Computed values

[LAK on r2SCAN geometries] InGaZnO₄ in a low-density amorphous state at 5.53 g/cm³, Zn atom (bonded to 4 O; 2.81 Å from the defect) at interstitial H (charge +1; as a hydroxyl; nearest metals Zn at 2.3 Å, Ga at 2.4 Å, Zn at 2.8 Å, Zn at 2.9 Å and Zn at 3.1 Å) (remark: such values missed their lab check; a learned potential made the glass): ⁶⁷Zn quadrupolar coupling constant C_Q = 14.2 MHz